{"formula": "OH-terminated amorphous SiO2 (4.1 OH nm⁻²)", "case": "reaction O-H* + Hf(OiPr)4 → O-Hf(OiPr)3* + iPrOH (Hf(OiPr)4 = tetraisopropoxohafnium) at a full inhibitor layer of (dimethylamino)trimethylsilane (bound by SiMe3(NMe2) + H* → SiC3H9* + C2H7N; 2.8 per nm²), less one molecule per cell,, 1.45 nm² cell, gas at 10 Pa", "xc": "transition-state theory on ωB97M-V//r²SCAN+rVV10", "remark": "not checked against measurements; from a constrained structure, not a true saddle; one patch of a glass that a learned potential made; the slab has a lower form; with estimated vibrations", "log10 of the back-reaction rate constant in s⁻¹ at 250 °C": 5.3, "log10 of the reactive uptake coefficient at 250 °C": -0.9}